Formula  Space group  Functional  Remark  Formation energy referenced to the P4/mmm phases of InBi and GaBi [meV per atom]
InGa2Bi3  P2/m  MACE-MPA-0 (machine-learned potential)  doubtful  5.616